{"formula": "La8SnBi5", "sg": "#82", "case": "(001) surface, terminated by 2 La over 2 Bi", "xc": "r²SCAN+rVV10", "work function [eV]": 2.74}
{"formula": "CeCu2Zn3", "sg": "#191", "case": "(10-10) surface, terminated by CeZn over Cu", "xc": "r2SCAN", "work function [eV]": 3.04}
{"formula": "URhIn", "sg": "#189", "case": "(11-21) surface, terminated by RhIn over U", "xc": "r2SCAN", "work function [eV]": 3.91}
{"formula": "κ-Co3AlC", "sg": "Pm-3m", "case": "(110) surface, ending in half a plane of Co over CoAlC", "xc": "r2SCAN", "work function [eV]": 4.49}